EuRuRhP$_2$ (space group I-4m2) / r2SCAN / mean atomic volume 17.7 Å^3/atom
Ba$_3$PtS$_5$ (space group P6$_3$/mcm) / HSE06 / calculated smallest direct band-gap energy E$_g$,dir 0.99 eV
HfSnS3 (space group Pnma) / r2SCAN+rVV10 / density ρ 5.52 g/cm3 / decomposition energy (negative if stable) -12 meV per atom / atomisation energy per atom 5.18 eV atom⁻¹ [measured: density 5.578 g/cm³ (orthorhombic, calculated from X-ray cell)]
(CNCl)$_4$(CCl$_4$) (space group P-4) / r2SCAN+D4 / density ρ 1.71 g/cm3 / decomposition energy (negative if stable) 333 meV per atom